Simulation summary

compound & system & method & remark & activation barrier (from the adsorbed state) [eV] & transition-state energy (relative to the separated reactants) [eV] & reaction energy (from the separated reactants to the adsorbed products) [eV] & reaction energy (from the separated reactants to the separated products) [eV] & desorption energy of the gaseous product [eV] \\
\hline
clean TiN(100) surface & reaction C6H18NSi2* + H2 → SiMe3(NHSiMe3) + H* at a full inhibitor layer of hexamethyldisilazane (bound by SiMe3(NHSiMe3) → Si2C6H18N* + ½ H2; 1.7 per nm²), 1.78 nm² cell & rev-vdW-DF2//r²SCAN+rVV10 & r2SCAN+rVV10 missed its lab check on layers' densities and losses & 0.47 & 0.42 & -0.04 & 1.26 & 1.30 \\